the KNbO<sub>3</sub>/SrHfO<sub>3</sub> interface grown on KNbO<sub>3</sub>(001) was studied in a dielectric-dependent hybrid+SOC, where its band offset VBM(KNbO<sub>3</sub>) − VBM(SrHfO<sub>3</sub>) equals 0.377 eV, its calculated energy gap of KNbO<sub>3</sub> equals 2.89 eV and its calculated energy gap of SrHfO<sub>3</sub> equals 6.32 eV. Within HSE06+SOC, the Ge<sub>0.90625</sub>Si<sub>0.09375</sub>/Hg<sub>0.3125</sub>Zn<sub>0.6875</sub>S<sub>0.6875</sub>Se<sub>0.3125</sub> interface grown on Ge(110) is found to have a band offset VBM(Si<sub>0.09375</sub>Ge<sub>0.90625</sub>) − VBM(Hg<sub>0.3125</sub>Zn<sub>0.6875</sub>S<sub>0.6875</sub>Se<sub>0.3125</sub>) of 1.52 eV, a calculated energy gap of Ge0.90625Si0.09375 of 0.749 eV and a calculated energy gap of Hg<sub>0.3125</sub>Zn<sub>0.6875</sub>S<sub>0.6875</sub>Se<sub>0.3125</sub> of 1.77 eV. Within HSE06+SOC, the Ga<sub>0.875</sub>Al<sub>0.125</sub>N/Ga<sub>0.625</sub>Al<sub>0.375</sub>N interface grown on GaN(0001) (remark: this method failed a lab check: barrier for holes) is found to have a band offset VBM(Al<sub>0.125</sub>Ga<sub>0.875</sub>N) − VBM(Al<sub>0.375</sub>Ga<sub>0.625</sub>N) of 0.130 eV. Ba0.5Pb0.5Zr0.25Hf0.75O3/SrZrO3 on Ba0.5Pb0.5Zr0.25Hf0.75O3(001) was studied in a dielectric-dependent hybrid+SOC, where its band offset VBM(Ba<sub>0.5</sub>Pb<sub>0.5</sub>Zr<sub>0.25</sub>Hf<sub>0.75</sub>O<sub>3</sub>) − VBM(SrZrO<sub>3</sub>) equals 0.737 eV, its calculated energy gap of Ba<sub>0.5</sub>Pb<sub>0.5</sub>Zr<sub>0.25</sub>Hf<sub>0.75</sub>O<sub>3</sub> equals 4.45 eV and its calculated energy gap of SrZrO<sub>3</sub> equals 5.90 eV.